Simulation summary

Crystal  Case  Theory  Mean density of states in a window of roughly ±0.4 eV centred on EF [states/eV per atom]
211 MAX phase Ta2AlC  Pb dopant on a Ta site (PbTa), sublattice concentration 1/16  HISS  0.268